compound & symmetry & case & theory & remark & result & lab value \\
\hline
Nb$_{8}$Pd & - & (001)-oriented slab, t$_{film}$ ≈ 14 Å, surface ∥ parent {110}_cubic & MS-B86bl & - & work function φ 4.45 eV & - \\
Nb$_{2}$WSe$_{6}$ & No. 12 & - & r²SCAN+D3(BJ) & - & DOS near E$_{F}$ (about ±0.4 eV) 0.316 states/eV per atom & - \\
LiZn$_{2}$GaSe$_{4}$ & No. 121 & - & TASK & - & m$_{e}$* 0.24 m_e & - \\
MnFeCo$_{6}$Ga$_{4}$ & No. 139 & - & PBEsol+DMFT & - & largest persistent d-electron local moment in the paramagnet 3.343 μ_B; highest instantaneous on-site magnetic moment of the d electrons 3.546 μ_B & - \\
Na5H4F & C2/m & (100) surface, 9.7 Å film & r²SCAN+D3(BJ)-ATM & - & electron affinity 1.79 eV & - \\
(1 0 1)-oriented Zr$_{2}$TiGa$_{2}$ surface & No. 127 & 6.6 Å thick & DFT (r2SCAN) & doubtful & surface energy γ 2.06 J/m² & - \\
Au5Cu7 & C2/m & neutral Cu vacancy (site 1 of 4), 36-atom cell, Cu-rich & DFT (LDA) & doubtful: it includes the strain energy of another functional's geometry & E$_{f}$ 1.32 eV & - \\
InGeS$_{3}$ & No. 12 & two-dimensional (2D) nanosheet, 1-layer-thick film & MS-PBEl & - & electron affinity 4.46 eV & - \\
InGa$_{3}$Se$_{3}$S & - & Ga-site Fe (next to 1 In, 1 S and 2 Se) in a sheet, 1 of 12 replaced & optPBE-vdW & - & cell spin magnetic moment 3 μ_B; largest local spin magnetic moment μ$_{spin}$ 2.766 μ_B & - \\
(10$\bar{1}$0)-oriented Pb$_{6}$STe$_{5}$ surface & No. 164 & 7.8 Å thick & DFT (r2SCAN) & - & IP 4.88 eV & - \\
sillimanite (Al$_{2}$SiO$_{5}$) & No. 62 & Si-site vanadium, 1 of 4 replaced & DFT (r2SCAN) & - & cell spin magnetic moment 1 μ_B; largest local spin magnetic moment μ$_{spin}$ 0.758 μ_B & - \\
Mo6NiRh & Pm-3 & - & OFR2 & - & DOS near E$_{F}$ (about ±0.4 eV) 1.152 states/eV per atom; mixing enthalpy with respect to Pm$\bar{3}$n Mo$_{3}$Rh and Pm$\bar{3}$n Mo$_{3}$Ni 7.180 meV atom⁻¹ & - \\
(1 1 0)-oriented Au$_{3}$Cu$_{2}$Ge surface & No. 123 & 4.4 Å thick & HSE12+SOC & - & calculated electronic band gap 0.00 eV & - \\
Ba2NH & R3m & C substituting for N, 1 in 7 & hybrid DFT (HSE06) & doubtful: it includes the strain energy of another functional's geometry & ΔE$_{sub}$ 3.62 eV & - \\
Pd$_{2}$Ni$_{2}$SnGe & No. 2 & - & DFT-PBEsol & - & DOS near E$_{F}$ (about ±0.4 eV) 0.282 states/eV per atom; G$_{Hill}$ 31.75 GPa; E$_{Hill}$ 89.43 GPa; maximum zone-centre vibrational frequency of the computational cell 281.1 cm⁻¹; mixing enthalpy with respect to P21/m PdNiSn and P21/m PdNiGe 41.14 meV atom⁻¹; Hill-averaged Poisson ratio 0.408 & - \\
AgCuAuI$_{4}$ & No. 5 & - & hybrid DFT (HSE06) & - & DOS near E$_{F}$ (about ±0.4 eV) 0.567 states/eV per atom & - \\
Ba$_{2}$VSe$_{4}$ & No. 11 & - & hybrid DFT (HSE06) & - & magnetization M 0.14 μB per atom & - \\
(11$\bar{2}$0)-oriented BaHfP$_{2}$ surface & No. 166 & 9.7 Å thick & PET-OMat-S (machine-learned potential) & - & surface energy γ 0.78 J/m² & - \\
Ca$_{5}$Mg & No. 189 & neutral Mg self-interstitial, 36-atom supercell & r²SCAN+D3(BJ)-ATM & - & DOS near E$_{F}$ (about ±0.4 eV) 1.032 states/eV per atom & - \\
(0 1 0)-oriented NiBi$_{3}$ surface & No. 62 & 8.2 Å thick & hybrid DFT (HSE06) & - & calculated electronic band gap 0.00 eV & bulk NiBi3 (orthorhombic, Pnma): band gap 0 eV (a metal, no gap) \\
K$_{2}$Al$_{2}$O$_{3}$F$_{2}$ & No. 12 & O-site P (4-fold site), 1 of 12 replaced & DFT (r2SCAN) & doubtful & calculated largest energy gap near the Fermi level 2.157 eV & - \\
HfPtSe2Te2 & Cm & sheet, 1 layer & r²SCAN+D3(BJ) & doubtful & electron affinity 4.70 eV & - \\
(1 0 0)-oriented Cr$_{4}$Fe surface & No. 12 & 11.5 Å thick & DFT-PBEsol & - & average nearest-neighbour interatomic distance 2.364 Å; slab thickness between the outermost nuclei 10.15 Å; minimum atomic pair distance r$_{min}$ 2.324 Å & - \\
MgSnFeF$_{6}$ & No. 5 & - & hybrid DFT (HSE06) & - & calculated electronic gap between occupied and empty levels 3.721 eV; largest local spin magnetic moment μ$_{spin}$ 3.555 μ_B & - \\
(0 0 1)-oriented Ta$_{2}$MoGe$_{2}$Si$_{4}$ surface & No. 5 & 6.6 Å thick & HISS+SOC & - & calculated electronic band gap 0.00 eV & - \\
(1 0 0)-oriented La$_{5}$Ir$_{2}$Zn$_{5}$ surface & No. 12 & 17.2 Å thick & hybrid DFT (HSE06) & - & calculated electronic band gap 0.00 eV & - \\
WMoSeTe$_{3}$ & - & neutral Mo on the W site in a sheet, 36-atom supercell & DFT (r2SCAN) & doubtful & IP 5.20 eV & - \\
Rh3Sn4 & R-3m & (11-20) surface, 10.2 Å film & vdW-DF-cx & - & work function φ 4.25 eV & - \\
strontium dialuminate (SrAl$_{4}$O$_{7}$) & No. 15 & Sr-site Lu, 1 of 4 replaced & DFT (r2SCAN) & - & unit cell dimension a 13.02 Å; b 8.999 Å; c-axis length 5.514 Å; average distance from the dopant site to its 7 nearest neighbors 2.412 Å; volumetric strain based on volume per atom -1.544 % & - \\
Ba$_{2}$HfZrF$_{12}$ & No. 21 & - & vdW-DF-cx & doubtful: it relaxed to a cell whose proportions differ from the given one's by over 8% & volume 14.4 Å^3/atom & - \\
(11$\bar{2}$0)-oriented HgSbAs surface & No. 156 & 9.9 Å thick & DFT-PBEsol & - & calculated electronic band gap 0.00 eV & - \\
(11$\bar{2}$0)-oriented 4H hexagonal silver surface & - & 5.7 Å thick & DFT (r2SCAN) & - & surface energy γ 1.10 J/m² & Ag (Fm-3m): mean surface energy 1.14 J/m² \\